[DFT-HSE06] (11-20) CoAg2Al2 surface [No. 160], 7.0 Å thick layer: calculated band gap = 0.0 eV
[DFT-r2SCAN] YZn2Ga, (10-10) surface slab, around 7 Å in thickness, indices relative to the ordered structure's axes: calculated band gap = 0.0 eV
[mTASK] Ag2ClBr [Fmm2], (100) surface, 5.6 Å film: calculated band gap = 3.5 eV
[HSE03] R-Nb2O5 [C2/m]: calculated band gap = 3.6 eV [observed: Nb2O5 (amorphous): band gap 3.4 eV]
[DFT-PBEsol] (110) Pd2CuAl3 surface [No. 123], 8.6 Å thick layer: calculated band gap = 0.0 eV
[HISS] Co8Au [I4/mmm]: calculated band gap = 0.0 eV
[DFT-HSE06] (100) LaPd5Ag2 surface [No. 139], 6.2 Å thick layer: calculated band gap = 0.0 eV
[HSE06+D3] SbSeCl [No. 166], 2D sheet, N = 5 layers: calculated band gap = 1.5 eV
[DFT-HSE06] MoNi2 [No. 191]: calculated band gap = 0.0 eV
[DFT-r2SCAN] (11-20) FePt3Ni3 surface [No. 160], 6.6 Å thick layer: calculated band gap = 0.0 eV
[r2SCAN-L] TiIn3 [No. 139]: calculated band gap = 0.0 eV
[HISS+SOC] Sr2LaTe3, (11-20) surface slab, parent-cubic {110} orientation, thickness of about 9 Å, with replacement of the outermost strontium by barium: calculated band gap = 0.0 eV
[TASK] (100) CaBiO2I surface [No. 107], 8.0 Å thick layer: calculated band gap = 3.4 eV
[SOGGA] MnTa2S6 [No. 12], 2D sheet, 1 layer thick: calculated band gap = 0.0 eV
[DFT-HSE06] (110) CoCu2Al2 surface [No. 107], 4.2 Å thick layer: calculated band gap = 0.0 eV
[DD-RSH-CAM] Pb3Se2Br2 [No. 2]: calculated band gap = 1.9 eV [observed: Pb3Se2Br2 (cubic): band gap 1.48 eV]
[HISS] Co3Pd3HfGe4 [No. 6]: calculated band gap = 0.0 eV
[DFT-HSE06] (10-10) MgSc2Hf surface [No. 166], 5.5 Å thick layer: calculated band gap = 0.0 eV
[HISS+SOC] (010) Y2ScZr3N6 surface [No. 12], 4.9 Å thick layer: calculated band gap = 0.0 eV
[DFT-HSE06] (110) Ta3Ru4Al surface [No. 123], 10.8 Å thick layer: calculated band gap = 0.0 eV
[DFT-HSE06] (11-20) Zr3VIn2C2 surface [No. 156], 6.5 Å thick layer: calculated band gap = 0.0 eV
[DFT-HSE06] Ba2CuF6 [No. 64]: calculated band gap = 4.9 eV
[DFT-HSE06] Sr3NiAu [C2/m]: calculated band gap = 0.0 eV
[DFT-PBEsol] TiTa2W2Mo4 [No. 12]: calculated band gap = 0.0 eV